DFT results

r²SCAN+rVV10 shifted to the HSE06 gap run on NaGaBr3 in P21/m finished: refractive index at 589 nm at 40° to the c axis = 1.89, refractive index along the b axis at 589 nm = 1.89, refractive index at 589 nm for light polarized at 39° to a = 1.91
r²SCAN+rVV10 shifted to the HSE06 gap run on K3Rh2Cl9 in P63/mmc finished: real part of the refractive index at 589 nm with the electric field perpendicular to c = 1.96, refractive index nc at 589 nm = 2.01
r²SCAN+rVV10 shifted to the HSE06 gap run on Pb2MgBr6 in C2/m finished: refractive index at 589 nm at 26° to the c axis = 2.26, refractive index along the b axis at 589 nm = 2.27, refractive index at 589 nm for light polarized at 24° to a = 2.31
r²SCAN+rVV10 shifted to the HSE06 gap run on C4H6Cl4Cu4N4 in P2_1/c, No. 14 finished: refractive index at 589 nm at 26° to the c axis = 1.71, refractive index at 589 nm for light polarized at 18° to a = 1.42, refractive index along the b axis at 589 nm = 1.66